Computed values

Formula; Case; Functional; Remark; Result
non-crystalline InGaZnO₄ formed by cooling at 270 kelvin per picosecond; O atom (bonded to 1 In, 1 Ga and 1 Zn at 1.86 to 2.06 Å), defect-free quenched configuration #2; r²SCAN; "such values missed their lab check; a learned potential made the glass"; "C_Q(¹⁷O) 3.82 MHz; η (EFG) 0.25"
gas-phase reaction AsH2(tBu) → AsH3 + Me2C=CH2; -; CCSD(T)//PBE0-D3(BJ); not checked against measurements; reaction enthalpy ΔH_r at T = 298 K 83.2 kJ/mol